Simulation summary

## AsP, germanium-for-arsenic substitution (Ge_As) in a sheet, x_Ge = 25%
DFT (r2SCAN) results
remark: doubtful
work function: 5.17 eV